DFT results

## (10-10)-oriented Sc6ZnTe2 surface (P-62m), 13.3-Å-thick slab
HISS results
work function: 3.33 eV

## (110)-oriented Sc3Ir2Cu surface (P4/mmm), 6.7-Å-thick slab
r2SCAN+D3(BJ)+SOC results
work function: 3.95 eV

## MoReSe4 (Pmmn), 2D sheet, layer count 2
LDA results
work function: 4.46 eV

## (10-10)-oriented CaHgSn surface (P6_3mc), 8.3-Å-thick slab
HSE06 results
work function: 3.97 eV